Computed values

Within DFT (LDA), an atomically thin sheet of orange HgI2 [No. 141] (layer number N = 1) is found to have a mean electron effective mass of 0.42 electron masses.

A sheet of InSe2 [C2/m] (2 layers) was studied in HSE06+D3, where its mean distance to the nearest neighbour equals 2.542 Å, its height between the outermost atoms equals 19.15 Å and its mean spacing of the layers equals 11.12 Å.

When undoped MgSe (zincblende, F-43m) is measured, the band gap is 4.0 eV. Within PBEsol+D3(BJ), substitutional Ga on the Mg site in wurtzite MgSe (sublattice concentration 1/24) (remark: doubtful: the moment doesn't fit the electron count, so bands are partly filled on this k-mesh) is found to have a calculated widest gap near the Fermi level of 1.860 eV and a calculated gap between filled and empty levels of 0.000 eV.

Within DFT (r2SCAN), HfBi3 [Cmcm] is found to have a calculated band gap of 0.00 eV.

A neutral vacant Se site (next to 3 V) in MnVSe3 [No. 6] (30-atom host supercell, chemical potentials taken from the elemental phases) was studied in DFT (r2SCAN) (remark: doubtful: it includes the strain energy of another functional's geometry), where its formation energy equals 1.94 eV.

Within PBEsol+DMFT, the (100) surface of YFe4Ge2 [P42/mnm] (7.1 Å film) is found to have a calculated band gap of 0.00 eV.

Pt4Ag(001) surface [No. 12] (12.0 Å thick) was studied in DFT (LDA), where its calculated band gap equals 0.00 eV.

Pd6Cu6In2Sn [No. 12] was studied in SOGGA (remark: doubtful: it includes the strain energy of another functional's geometry), where its formation energy equals -0.26 eV per atom.

A neutral Sc vacancy (7-fold site) in Sc4IrNi2 [R-3m] (28-atom cell) was studied in hybrid DFT (HSE06), where its density of states within about 0.4 eV of the Fermi level equals 0.492 states/eV per atom.

Within GAM, a neutral vacant Ba site (site 2 of 3) in Ba7BiSb2O2 [No. 139] (supercell size: 24 atoms) is found to have a density of states within about 0.4 eV of the Fermi level of 0.124 states/eV per atom.

NaCl-type CeN(110) surface (5.3 Å thick) was studied in DFT (r2SCAN), where its work function equals 2.21 eV.

Within r2SCAN+SOC, a sheet of Zr2TaSnSe8 is found to have a work function of 5.48 eV.

ScPtZn [No. 63] was studied in r2SCAN+D3(BJ)-ATM, where its density of states within about 0.4 eV of the Fermi level equals 0.455 states/eV per atom.

A neutral vacant N site (site 4 of 8) in ordered In0.375Ga0.125Al0.5N [No. 156] (48-atom host supercell, chemical potentials taken from the elemental phases) was studied in r2SCAN+rVV10, where its formation energy equals 1.13 eV.

Within DFT (r2SCAN), substitutional Ag on the Mg site in MgAuF5 [No. 2] (sublattice concentration 1/4) is found to have a net spin moment of the cell of 1 μB and a largest spin moment on one atom of 0.601 μB.

Within AM05, Ge4C(110) surface [No. 12] (3.6 Å thick) (remark: doubtful: it includes the strain energy of another functional's geometry) is found to have a surface energy of 0.69 J/m².

Pd3Tl2S2 [R-3m] was studied in HSE12s, where its density of states within about 0.4 eV of the Fermi level equals 0.386 states/eV per atom.

Ca3Sn(10-10) surface [No. 194] (12.3 Å thick) was studied in r2SCAN+SOC, where its density of states within about 0.2 eV of the Fermi level equals 0.397 states/eV per atom.

Within DFT (r2SCAN), substitutional As on the Se site (site 2 of 4) in TiMo3Se8 [No. 187] (sublattice concentration 1/24) is found to have a density of states within about 0.4 eV of the Fermi level of 0.258 states/eV per atom.

Within DFT (r2SCAN), the neutral Ba self-interstitial in Ba3Cr2S6 [No. 167] (supercell size: 44 atoms) (remark: not the ground state) is found to have a net spin moment of the cell of 26 μB and a largest spin moment on one atom of 3.474 μB.

Within hybrid DFT (HSE06), substitutional Al on the Ge site (site 2 of 3) in La2PdAu3Ge4 [No. 115] (sublattice concentration 1/16) is found to have a substitution energy of -0.74 eV.

Within DFT (r2SCAN), substitutional Zn on the Si site in Ca4Al3Si [No. 25] (sublattice concentration 1/4) is found to have a density of states within about 0.4 eV of the Fermi level of 0.536 states/eV per atom.

Experimentally, ZrSSe (P-3m1) has a band gap of 1.46 eV (single crystal, n-type, approximate). ZrSSe [No. 156] was studied in HSE06+D3(BJ), where its calculated widest gap near the Fermi level equals 0.950 eV and its calculated gap between filled and empty levels equals 0.950 eV.

CaMgBi(100) surface [No. 139] (6.8 Å thick) was studied in v2-sregTM (remark: doubtful), where its density of states within about 0.2 eV of the Fermi level equals 0.450 states/eV per atom.

Within r2SCAN+SOC, HfTi2Sb(001) surface [No. 63] (7.8 Å thick) is found to have a density of states within about 0.2 eV of the Fermi level of 1.221 states/eV per atom.

Within DFT (r2SCAN), neutral interstitial H in SnSi5C6 [No. 115] (48-atom host supercell, chemical potentials taken from the elemental phases) is found to have a formation energy of 2.28 eV.

Within r2SCAN+SOC, neutral Au on the Sc site (8-fold site) in Sc3Pt2Au [No. 123] (supercell size: 24 atoms) is found to have a density of states within about 0.4 eV of the Fermi level of 0.502 states/eV per atom.

Within DFT-PBEsol, SrMgAg5 [I-4m2] is found to have a volume of 20.0 Å³ per atom.

Within PBEsol+SOC, substitutional Si on the C site (6-fold site) in UCrC2 [No. 62] (sublattice concentration 1/16) (remark: doubtful: it includes the strain energy of another functional's geometry) is found to have a substitution energy of 2.21 eV.

RhIn2(111) surface [No. 225] (10.9 Å thick) was studied in HISS, where its calculated band gap equals 0.00 eV.

Within hybrid DFT (HSE06), ordered In0.5Ga0.5As0.375Sb0.625 [No. 8] is found to have a formation energy of -0.27 eV per atom.

HfCrRuAl [No. 216] was studied in DFT-PBEsol, where its bulk modulus equals 177 GPa.